With DFT-PBE, we obtain for Al2PSb (space group R3m) (biaxially strained by +0.5% in the (0001) plane) a (0001) out-of-plane strain of -0.244 %.
Calculations on Ba2SrZr2SnO9 (space group P3m1) (biaxially strained by -1% in the (0001) plane) with DFT-PBE yield a (0001) out-of-plane strain of 0.736 %.